Calculated properties

At the PBEsol level, trigonal Pt4AlTlP3I3 (space group P3m1) (remark: doubtful: the cell and its end members may not have kept one structure) shows an energy of mixing from Pt4Tl2P3I3 and Pt4Al2P3I3 in the P3m1 structure of 33.36 meV/atom.